{"formula": "osmium–mercury neutral-atom pair in isolation", "case": "lowest electronic state found, relative to the separate atoms", "xc": "scalar-relativistic r2SCAN", "remark": "not checked against measurements", "interaction potential at an internuclear distance of 0.45 Å [eV]": 7973.0, "interaction potential at an internuclear distance of 0.5 Å [eV]": 5539.9, "interaction potential at an internuclear distance of 0.6 Å [eV]": 2853.9, "interaction potential at an internuclear distance of 0.7 Å [eV]": 1587.4, "interaction potential at an internuclear distance of 0.8 Å [eV]": 921.4, "interaction potential at an internuclear distance of 0.9 Å [eV]": 552.0}
{"formula": "an isolated pair of neutral Tc and Re atoms", "case": "lowest electronic state found, relative to the separate atoms", "xc": "scalar-relativistic ωB97M-V", "remark": "not checked against measurements; lacks spin-orbit coupling, which matters here", "interaction potential at an internuclear distance of 1.1 Å [eV]": 132.8, "interaction potential at an internuclear distance of 1.2 Å [eV]": 78.51, "interaction potential at an internuclear distance of 1.3 Å [eV]": 45.14, "interaction potential at an internuclear distance of 1.4 Å [eV]": 24.86, "interaction potential at an internuclear distance of 1.5 Å [eV]": 12.77, "interaction potential at an internuclear distance of 1.6 Å [eV]": 5.692}
{"formula": "rhenium–iridium neutral-atom pair in isolation", "case": "lowest electronic state found, relative to the separate atoms", "xc": "scalar-relativistic PBE0", "remark": "not checked against measurements", "interaction potential at an internuclear distance of 1 Å [eV]": 292.8}
{"formula": "lutetium–rhenium neutral-atom pair in isolation", "case": "lowest electronic state found, relative to the separate atoms", "xc": "scalar-relativistic MP2", "remark": "not checked against measurements", "interaction potential at an internuclear distance of 0.4 Å [eV]": 10123.6, "interaction potential at an internuclear distance of 0.8 Å [eV]": 757.9, "interaction potential at an internuclear distance of 0.9 Å [eV]": 436.2, "interaction potential at an internuclear distance of 1 Å [eV]": 255.7}